Computed values

DFT (r2SCAN) run on Ge5SnSiC5 (space group Pm) finished: ρ = 5.610 g cm⁻³, mean nearest-neighbour distance = 1.938 angstrom, unit-cell edge length a = 6.134 angstrom, b-axis length = 3.279 angstrom, unit-cell parameter c = 8.392 angstrom, lattice parameter β (conventional cell) = 91.44 °
DFT-PBEsol run on Ta2N (space group P-31m) finished: ρ = 15.86 g cm⁻³, mean nearest-neighbour distance = 2.138 angstrom, unit-cell edge length a = 5.267 angstrom, unit-cell parameter c = 4.917 angstrom, Ta–neighbour distance averaged over the 3 closest atoms = 2.146 angstrom; vs experiment: a = 5.255, c = 4.919 Å (trigonal); Ta2N (hexagonal L'3, P63/mmc): density = 15.86 g/cm³ (X-ray density)
DFT-PBEsol run on In2Sc3AlN6 (space group Cm) finished: ρ = 5.866 g cm⁻³, mean nearest-neighbour distance = 2.175 angstrom, unit-cell edge length a = 10.52 angstrom, b-axis length = 3.170 angstrom, unit-cell parameter c = 8.951 angstrom, lattice parameter β (conventional cell) = 115.5 °
DFT-PBEsol run on Sr2PbHfO6 (space group Fm-3m) finished: ρ = 7.594 g cm⁻³, mean nearest-neighbour distance = 2.224 angstrom, unit-cell edge length a = 8.314 angstrom, Sr–neighbour distance averaged over the 12 closest atoms = 2.940 angstrom
DFT-PBE run on In3Al2GaN6 (space group P31m) finished: ρ = 5.673 g cm⁻³, mean nearest-neighbour distance = 1.976 angstrom, unit-cell edge length a = 5.815 angstrom, unit-cell parameter c = 5.519 angstrom, Ga–neighbour distance averaged over the 4 closest atoms = 2.045 angstrom, Al–neighbour distance averaged over the 4 closest atoms = 1.961 angstrom
DFT (r2SCAN) run on TiWTa2Ge4Si4 (space group C222) finished: ρ = 9.174 g cm⁻³, mean nearest-neighbour distance = 2.550 angstrom, unit-cell edge length a = 8.646 angstrom, b-axis length = 8.654 angstrom, unit-cell parameter c = 4.822 angstrom, Ti–neighbour distance averaged over the 14 closest atoms = 2.888 angstrom
DFT-PBEsol run on MgCd3O4 (space group Pm-3m) finished: ρ = 7.136 g cm⁻³, mean nearest-neighbour distance = 2.313 angstrom, unit-cell edge length a = 4.626 angstrom, Mg–neighbour distance averaged over the 6 closest atoms = 2.313 angstrom, Cd–neighbour distance averaged over the 6 closest atoms = 2.313 angstrom
DFT-PBEsol run on SnGeO4 (space group P21/m) finished: ρ = 5.803 g cm⁻³, mean nearest-neighbour distance = 1.929 angstrom, unit-cell edge length a = 3.876 angstrom, b-axis length = 3.863 angstrom, unit-cell parameter c = 9.762 angstrom, lattice parameter β (conventional cell) = 90.79 °
DFT (r2SCAN) run on PdPt3SiGe3 (space group I4mm) finished: ρ = 12.47 g cm⁻³, mean nearest-neighbour distance = 2.487 angstrom, unit-cell edge length a = 4.975 angstrom, unit-cell parameter c = 10.09 angstrom, Pd–neighbour distance averaged over the 6 closest atoms = 2.592 angstrom, Pt–neighbour distance averaged over the 6 closest atoms = 2.576 angstrom
DFT (r2SCAN) run on HfZrCoNi3Si4 (space group P2) finished: ρ = 7.632 g cm⁻³, mean nearest-neighbour distance = 2.369 angstrom, unit-cell edge length a = 5.286 angstrom, b-axis length = 5.291 angstrom, unit-cell parameter c = 5.479 angstrom, lattice parameter β (conventional cell) = 118.8 °
DFT (r2SCAN) run on TaNb2W3C5 (space group Cm) finished: ρ = 12.66 g cm⁻³, mean nearest-neighbour distance = 2.120 angstrom, unit-cell edge length a = 5.419 angstrom, b-axis length = 9.405 angstrom, unit-cell parameter c = 5.368 angstrom, lattice parameter β (conventional cell) = 110.3 °
DFT-PBEsol run on La2Y2ScAl3O12 (space group P-4) finished: ρ = 5.870 g cm⁻³, mean nearest-neighbour distance = 1.990 angstrom, unit-cell edge length a = 5.343 angstrom, unit-cell parameter c = 7.665 angstrom, Al–neighbour distance averaged over the 6 closest atoms = 1.903 angstrom, Sc–neighbour distance averaged over the 6 closest atoms = 2.032 angstrom
DFT (r2SCAN) run on Al2TaVO8 (space group I-4) finished: ρ = 5.993 g cm⁻³, mean nearest-neighbour distance = 1.788 angstrom, unit-cell edge length a = 4.657 angstrom, unit-cell parameter c = 10.57 angstrom, Al–neighbour distance averaged over the 8 closest atoms = 2.168 angstrom
DFT-PBE run on InAuSn8 (space group C222) finished: ρ = 7.610 g cm⁻³, mean nearest-neighbour distance = 2.937 angstrom, unit-cell edge length a = 6.683 angstrom, b-axis length = 12.06 angstrom, unit-cell parameter c = 6.832 angstrom, Au–neighbour distance averaged over the 8 closest atoms = 2.920 angstrom
DFT (r2SCAN) run on Cd3WN4 (space group Pmn21) finished: ρ = 7.749 g cm⁻³, mean nearest-neighbour distance = 2.019 angstrom, unit-cell edge length a = 7.018 angstrom, b-axis length = 6.098 angstrom, unit-cell parameter c = 5.780 angstrom, Cd–neighbour distance averaged over the 4 closest atoms = 2.265 angstrom
DFT (r2SCAN) run on Mg3Se2S (space group Cmc21) finished: ρ = 2.920 g cm⁻³, mean nearest-neighbour distance = 2.491 angstrom, unit-cell edge length a = 12.46 angstrom, b-axis length = 7.185 angstrom, unit-cell parameter c = 6.680 angstrom, Mg–neighbour distance averaged over the 4 closest atoms = 2.531 angstrom
DFT-PBEsol run on SnPb2SiO8 (space group P2) finished: ρ = 8.170 g cm⁻³, mean nearest-neighbour distance = 1.917 angstrom, unit-cell edge length a = 4.752 angstrom, b-axis length = 5.738 angstrom, unit-cell parameter c = 5.151 angstrom, lattice parameter β (conventional cell) = 94.08 °
DFT-PBE run on La4AlFe3O12 (space group Im-3m) finished: ρ = 6.812 g cm⁻³, mean nearest-neighbour distance = 2.075 angstrom, unit-cell edge length a = 7.715 angstrom, Al–neighbour distance averaged over the 6 closest atoms = 1.889 angstrom, Fe–neighbour distance averaged over the 6 closest atoms = 1.942 angstrom
DFT-PBEsol run on Sb2RuFeO6 (space group R3) finished: ρ = 6.824 g cm⁻³, mean nearest-neighbour distance = 2.025 angstrom, unit-cell edge length a = 5.562 angstrom, unit-cell parameter c = 13.53 angstrom, Sb–neighbour distance averaged over the 6 closest atoms = 2.299 angstrom
DFT-PBEsol run on Si5GeC6 (space group P31m) finished: ρ = 3.550 g cm⁻³, mean nearest-neighbour distance = 1.762 angstrom, unit-cell edge length a = 5.349 angstrom, unit-cell parameter c = 5.382 angstrom, Ge–neighbour distance averaged over the 3 closest atoms = 1.989 angstrom, Si–neighbour distance averaged over the 3 closest atoms = 1.898 angstrom
DFT (r2SCAN) run on AlGa3As3Sb (space group Pmm2) finished: ρ = 4.995 g cm⁻³, mean nearest-neighbour distance = 2.480 angstrom, unit-cell edge length a = 4.096 angstrom, b-axis length = 8.196 angstrom, unit-cell parameter c = 5.771 angstrom, Al–neighbour distance averaged over the 4 closest atoms = 2.478 angstrom
DFT (LDA) run on Ba4HfZrSi4O16 (space group P4) finished: ρ = 5.184 g cm⁻³, mean nearest-neighbour distance = 1.818 angstrom, unit-cell edge length a = 8.697 angstrom, unit-cell parameter c = 5.028 angstrom, Hf–neighbour distance averaged over the 5 closest atoms = 2.006 angstrom, Zr–neighbour distance averaged over the 5 closest atoms = 2.012 angstrom
DFT (r2SCAN) run on Pb3ZrTiSnO9 (space group Pm) finished: ρ = 8.251 g cm⁻³, mean nearest-neighbour distance = 2.066 angstrom, unit-cell edge length a = 5.859 angstrom, b-axis length = 4.055 angstrom, unit-cell parameter c = 9.079 angstrom, lattice parameter β (conventional cell) = 107.3 °
DFT-PBE run on BiAs3Al4O12 (space group R3m) finished: ρ = 5.234 g cm⁻³, mean nearest-neighbour distance = 1.856 angstrom, unit-cell edge length a = 10.77 angstrom, unit-cell parameter c = 6.954 angstrom, Bi–neighbour distance averaged over the 3 closest atoms = 2.223 angstrom, As–neighbour distance averaged over the 3 closest atoms = 1.870 angstrom
DFT-PBEsol run on IrPtCo2Ni4Si8 (space group Cm) finished: ρ = 8.032 g cm⁻³, mean nearest-neighbour distance = 2.293 angstrom, unit-cell edge length a = 10.39 angstrom, b-axis length = 6.604 angstrom, unit-cell parameter c = 7.795 angstrom, lattice parameter β (conventional cell) = 131.8 °
DFT-PBE run on double perovskite Sr2LiReO6 (space group Fm-3m) finished: ρ = 6.149 g cm⁻³, mean nearest-neighbour distance = 2.098 angstrom, unit-cell edge length a = 7.946 angstrom, Sr–neighbour distance averaged over the 12 closest atoms = 2.811 angstrom
DFT (r2SCAN) run on Al5Ga3As4Sb4 (space group Pm) finished: ρ = 4.504 g cm⁻³, mean nearest-neighbour distance = 2.525 angstrom, unit-cell edge length a = 7.255 angstrom, b-axis length = 4.192 angstrom, unit-cell parameter c = 13.92 angstrom, lattice parameter β (conventional cell) = 100.1 °
DFT-PBE run on Al3GaP2As2 (space group Fmm2) finished: ρ = 3.392 g cm⁻³, mean nearest-neighbour distance = 2.417 angstrom, unit-cell edge length a = 7.944 angstrom, b-axis length = 7.946 angstrom, unit-cell parameter c = 11.24 angstrom, Al–neighbour distance averaged over the 4 closest atoms = 2.431 angstrom
PBE+D3(BJ) run on InGa3Se4 (space group P1) finished: ρ = 5.581 g cm⁻³, mean nearest-neighbour distance = 2.515 angstrom, unit-cell edge length a = 5.758 angstrom, b-axis length = 6.153 angstrom, unit-cell parameter c = 6.153 angstrom, In–neighbour distance averaged over the 4 closest atoms = 2.660 angstrom
DFT (LDA) run on YAl3N4 (space group I4/mmm) finished: ρ = 4.687 g cm⁻³, mean nearest-neighbour distance = 2.012 angstrom, unit-cell edge length a = 4.409 angstrom, unit-cell parameter c = 8.235 angstrom, Al–neighbour distance averaged over the 6 closest atoms = 2.140 angstrom
DFT-PBE run on Ga5N4As (space group Cm) finished: ρ = 5.829 g cm⁻³, mean nearest-neighbour distance = 2.027 angstrom, unit-cell edge length a = 11.23 angstrom, b-axis length = 3.368 angstrom, unit-cell parameter c = 8.322 angstrom, lattice parameter β (conventional cell) = 119.8 °
DFT-PBEsol run on AlGaP2O8 (space group C2) finished: ρ = 2.702 g cm⁻³, mean nearest-neighbour distance = 1.578 angstrom, unit-cell edge length a = 7.106 angstrom, b-axis length = 7.089 angstrom, unit-cell parameter c = 6.995 angstrom, lattice parameter β (conventional cell) = 90.58 °